Computed values

| Crystal | Symmetry | Functional | Result |
|---|---|---|---|
| Ca2LaMgN | P4/mmm | r2SCAN+rVV10 | interband ε_2 at 3 eV 7.8; interband ε_2 at 5 eV 3.1 |
| HfZrZn2 | P4/mmm | r2SCAN meta-GGA | interband ε_2 at 0.5 eV 49; interband ε_2 at 0.75 eV 39; interband ε_2 at 1 eV 29; interband ε_2 at 1.25 eV 25; interband ε_2 at 1.5 eV 27; interband ε_2 at 2 eV 28 |
| SrMgPd2Ga4 | R-3m | r2SCAN meta-GGA | interband ε_2 at 3 eV 14; interband ε_2 at 5 eV 6.3 |
| intermetallic Ag2Au7Al2 | Imm2, No. 44 | r2SCAN meta-GGA | interband ε_2 at 3 eV 6.6; interband ε_2 at 5 eV 4.1 |
| intermetallic Y3Ni4In4 | Immm, No. 71 | r2SCAN meta-GGA | interband ε_2 at 3 eV 12; interband ε_2 at 5 eV 6.5 |
| FeNi2CuN | P4/mmm | r2SCAN meta-GGA | interband ε_2 at 0.5 eV 59; interband ε_2 at 0.75 eV 40; interband ε_2 at 1 eV 28; interband ε_2 at 1.25 eV 32; interband ε_2 at 1.5 eV 26; interband ε_2 at 2 eV 14 |
| Cu3Au4Ga | Cmmm | r2SCAN meta-GGA | interband ε_2 at 0.5 eV 87; interband ε_2 at 0.75 eV 45; interband ε_2 at 1 eV 50; interband ε_2 at 1.25 eV 34; interband ε_2 at 1.5 eV 20; interband ε_2 at 2 eV 13 |
| ZrPd15In4 | P4/mmm | r2SCAN meta-GGA | interband ε_2 at 0.5 eV 78; interband ε_2 at 0.75 eV 36; interband ε_2 at 1 eV 25; interband ε_2 at 1.25 eV 23; interband ε_2 at 1.5 eV 30; interband ε_2 at 2 eV 32 |
| lanthanum platinum arsenide LaPt3As | I4mm, No. 107 | r2SCAN meta-GGA | interband ε_2 at 0.5 eV 32; interband ε_2 at 0.75 eV 41; interband ε_2 at 1 eV 39; interband ε_2 at 1.25 eV 30; interband ε_2 at 1.5 eV 23; interband ε_2 at 2 eV 9.6 |
| europium gold germanide EuAuGe | Imm2, No. 44 | r2SCAN meta-GGA | interband ε_2 at 3 eV 15; interband ε_2 at 5 eV 6.8 |
| intermetallic Sc4Zn3Al | R-3m, No. 166 | r2SCAN meta-GGA | interband ε_2 at 3 eV 13; interband ε_2 at 5 eV 7.6 |
| scandium cobalt boride ScCoB2 | Pnma, No. 62 | r2SCAN meta-GGA | interband ε_2 at 3 eV 14; interband ε_2 at 5 eV 9.4 |
| intermetallic Ba2Sr3InGa5 | P-6m2, No. 187 | r2SCAN meta-GGA | interband ε_2 at 0.5 eV 47; interband ε_2 at 0.75 eV 39; interband ε_2 at 1 eV 33; interband ε_2 at 1.25 eV 26; interband ε_2 at 1.5 eV 20; interband ε_2 at 2 eV 16 |
| intermetallic Ta2Nb3W3 | Immm, No. 71 | r2SCAN meta-GGA | interband ε_2 at 3 eV 19; interband ε_2 at 5 eV 22 |
| HfZrSbAs | P-3m1 | r2SCAN meta-GGA | interband ε_2 at 0.5 eV 53; interband ε_2 at 0.75 eV 40; interband ε_2 at 1 eV 34; interband ε_2 at 1.25 eV 28; interband ε_2 at 1.5 eV 22; interband ε_2 at 2 eV 16 |
| intermetallic MnAl | Pnma, No. 62 | r2SCAN meta-GGA | interband ε_2 at 3 eV 15; interband ε_2 at 5 eV 8.0 |
| Zr2FeCo | P4/mmm | r2SCAN meta-GGA | interband ε_2 at 3 eV 17; interband ε_2 at 5 eV 12 |
| Nb2RuAu | P4/mmm | r2SCAN meta-GGA | interband ε_2 at 0.5 eV 77; interband ε_2 at 0.75 eV 56; interband ε_2 at 1 eV 29; interband ε_2 at 1.25 eV 33; interband ε_2 at 1.5 eV 34; interband ε_2 at 2 eV 32 |
| intermetallic Hf2Ni2Ir | P4/mbm, No. 127 | r2SCAN meta-GGA | interband ε_2 at 0.5 eV 85; interband ε_2 at 0.75 eV 36; interband ε_2 at 1 eV 35; interband ε_2 at 1.25 eV 33; interband ε_2 at 1.5 eV 28; interband ε_2 at 2 eV 15 |
| Ga2Sn | I4/mmm | r2SCAN meta-GGA | interband ε_2 at 3 eV 5.6; interband ε_2 at 5 eV 1.2 |
| intermetallic BaAl2 | C2/m, No. 12 | r2SCAN meta-GGA | interband ε_2 at 0.5 eV 25; interband ε_2 at 0.75 eV 19; interband ε_2 at 1 eV 16; interband ε_2 at 1.25 eV 18; interband ε_2 at 1.5 eV 19; interband ε_2 at 2 eV 16 |
| ruthenium germanide RuGe | Pm-3m, No. 221 | r2SCAN meta-GGA | interband ε_2 at 3 eV 16; interband ε_2 at 5 eV 8.6 |
| intermetallic TiMo2 | Fmmm, No. 69 | r2SCAN meta-GGA | interband ε_2 at 0.5 eV 58; interband ε_2 at 0.75 eV 44; interband ε_2 at 1 eV 37; interband ε_2 at 1.25 eV 31; interband ε_2 at 1.5 eV 33; interband ε_2 at 2 eV 27 |
| intermetallic ScRhIr6 | Fm-3m, No. 225 | r2SCAN meta-GGA | interband ε_2 at 3 eV 13; interband ε_2 at 5 eV 8.9 |